First-principles data

According to PBEsol, the (11-20) surface of BaLaAu4 (P6/mmm) (4.8 Å film) has a workfunction of 3.99 eV.
At the PBEsol level, a thin (0001)-oriented layer of Mg₄IrCu₂ intermetallic (thickness t ≈ 14 Å (ordered-cell indices), In substitution at the outermost Mg sites) shows a workfunction of 4.40 eV.
At the r2SCAN+rVV10 level, the (11-20) facet of Hf₂NiCu₃Al₂ intermetallic (P3m1) (t_film = 6.2 Å) shows a workfunction of 4.72 eV.
At the LDA level, a sheet of TaMoS3Se (Pmc21) (2 layers) (remark: doubtful) shows a workfunction of 6.18 eV.
At the PBEsol level, the (100) facet of NbW₂ intermetallic (Cmmm) (t_film = 4.8 Å) shows a workfunction of 3.99 eV.
According to r2SCAN, the (110) facet of HfTiPdCu intermetallic (P4mm) (t_film = 6.8 Å) has a workfunction of 4.31 eV.
At the r2SCAN level, the (11-20) surface of MnSe (P63/mmc) (9.4 Å film) (remark: not the ground state) shows a workfunction of 4.65 eV.
According to HSE12s, the (100) facet of TaW₄Mo₄ intermetallic (I4/mmm) (t_film = 18.9 Å) has a workfunction of 4.11 eV.
According to rev-vdW-DF2, the (100) facet of BaIrNiAs₂ (barium iridium nickel arsenide) (I-4m2) (t_film = 10.0 Å) has a workfunction of 3.74 eV.
At the vdW-DF3-opt2 level, Sc₄BBrCl₄ (010) (C2/m) (t_film = 5.3 Å) shows a workfunction of 3.13 eV.
At the MS1 level, a thin (010)-oriented layer of InAuZrTe₃ (indium gold zirconium telluride) (thickness t ≈ 8 Å (ordered-cell indices), Hg substitution at the outermost In sites) shows a workfunction of 5.19 eV.
According to LDA, the (110) surface of RuIr (I41/amd) (8.1 Å film) has a workfunction of 4.57 eV.